Task: estimate the r2SCAN molecular dynamics result for the recoil ejection of SiF2 from the surface of α-quartz SiO2(0001) with 9.7 F per nm² (kick along the outward normal to the group SiF2 as a whole, which has 2 Si-O bonds to the surface and whose Si lies 1.29 Å below the highest atom, 1.44 nm² cell at 0 K, one trajectory after a recoil of 17.83 eV) (remark: may be off, as the trajectory didn't conserve energy well).
Answer: local moment μ(SiF2) (within atomic spheres, t = 235.35 fs) 0.00 μ_B, local moment μ(SiF2) (within atomic spheres, t = 295.35 fs) 0.00 μ_B and local moment μ(SiF2) (within atomic spheres, t = 361.56 fs) 0.00 μ_B